{"compound": "gaseous Al(NMe2)2(OiPr)", "method": "PBE0-D3(BJ)", "permanent dipole moment [D]": 0.89, "E_HOMO [eV]": -5.93, "computed HOMO–LUMO gap [eV]": 5.61, "E_ZPE [kJ mol⁻¹]": 691.5, "standard molar entropy S°_m(298 K) [J/(mol K)]": 525, "ω of the strongest IR band (harmonic) [cm⁻¹]": 2971}
{"compound": "first transition state in the aqueous cleavage of the In-O bond of In(OH)2(H2O)-OIn(OH)2(H2O) (a cluster model of In2O3) by HF2⁻ with NH4⁺", "system": "3 further explicit waters, etchant at 1 mol/L, its parts already together, a path on which the metal first binds the new group; at this point: In-F forms", "method": "ωB97M-V/SMD//B3LYP-D4", "Wiberg index of the scissile In–O bond to the leaving group": 0.40, "partial charge on the central In from IAO population analysis [e]": 1.61, "intrinsic atomic orbital (IAO) charge of the departing oxygen [e]": -0.90, "forming-bond In–F Wiberg index": 0.10}
{"compound": "adsorbate-free Cu(111) surface", "system": "ordered monolayer of the thiol C6H5F9S (R-SH → RS* + ½ H2, R = 1H,1H,2H,2H-perfluorohexyl), surface density 2.6 molecules per nm², 1 in each cell", "method": "rev-vdW-DF2", "remark": "this kind of calculation missed its lab check; without the metal adatoms that real thiolates bind; such changes were mostly too negative", "overlayer-induced change in work function ΔW [eV]": 0.23}
{"compound": "atomic O adsorbed on bare Ni(111)", "system": "coverage 1.20 per nm²", "method": "r2SCAN+rVV10", "slab deformation energy [eV]": 0.13, "adsorbate-surface interaction energy relative to the deformed fragments [eV]": -5.57, "ΔEc,nl on adsorption (nonlocal dispersion term) [eV]": -0.10, "change in vibrational zero-point energy (ZPE) due to adsorption [eV]": 0.08, "largest harmonic wavenumber of the adsorbed species [cm⁻¹]": 567}